Sc-Ti-Cd compound Sc$_4$TiCd$_5$ (space group P4/mmm), (110) in-plane biaxial strain of -0.5%; DFT-PBEsol; total magnetic moment per atom 0.07 μB/atom